transition-state theory on rev-vdW-DF2//r2SCAN+rVV10 run on amorphous SiO2 with 4.1 OH per nm², reaction O-H* + Hf(NMe2)4 → O-Hf(NMe2)3* + HNMe2 (Hf(NMe2)4 = tetrakis(dimethylamido)hafnium) at a full inhibitor layer of CF3COOH (bound by CF3COOH + OH* → C2O2F3* + H2O; 3.4 per nm²), less one molecule per cell,, 1.45 nm² cell, gas at 10 Pa (remark: not checked against measurements; from a constrained structure, not a true saddle; one patch of a glass that a learned potential made; the slab has a lower form; with estimated vibrations) finished: log10 of the net rate per site in s⁻¹ at 150 °C, ignoring competing reactions = -5.5, log10 of the net rate per site in s⁻¹ at 250 °C, ignoring competing reactions = -5.5, log10 of the net rate per site in s⁻¹ at 350 °C, ignoring competing reactions = -5.5